the reaction NH3* + F* → NH2* + HF* on Mo(110) precovered with 7.1 F per nm², 1.12 nm² cell
functional: harmonic transition-state theory on r²SCAN+rVV10//rev-vdW-DF2
remark: the same calculation in rev-vdW-DF2 missed its lab check on clean surfaces' barriers; the layer rearranges into a higher form than its reference, and a lower one may exist
log10 of the forward rate constant in site⁻¹ s⁻¹ at 200 °C and unit coverages: 3.9
log10 of the forward rate constant in site⁻¹ s⁻¹ at 300 °C and unit coverages: 5.5
log10 of the forward rate constant in site⁻¹ s⁻¹ at 400 °C and unit coverages: 6.7

CH₃CHCHC* → CH₂CHCHC* + H* on Ru(10-11)
functional: harmonic transition-state theory on optB88-vdW//rev-vdW-DF2
remark: the same calculation in rev-vdW-DF2 missed its lab check on barriers
200 °C forward rate constant, log10(k/s⁻¹): 9.4
300 °C forward rate constant, log10(k/s⁻¹): 9.9
400 °C forward rate constant, log10(k/s⁻¹): 10.3
common logarithm of the rate constant of the back reaction in s⁻¹ per site, at 300 °C and unit coverages: 5.7

reaction Rh(MeCp)* + O* → Rh(cyclo[C(CH2)CHCHCHCH])* + OH* on Rh(211)
functional: harmonic transition-state theory on optB88-vdW//rev-vdW-DF2
remark: the same calculation in rev-vdW-DF2 missed its lab check on barriers
log10 of the forward rate constant in site⁻¹ s⁻¹ at 200 °C and unit coverages: -1.0
log10 of the forward rate constant in site⁻¹ s⁻¹ at 300 °C and unit coverages: 1.4
log10 of the forward rate constant in site⁻¹ s⁻¹ at 400 °C and unit coverages: 3.1
common logarithm of the rate constant of the back reaction in s⁻¹ per site, at 300 °C and unit coverages: -2.0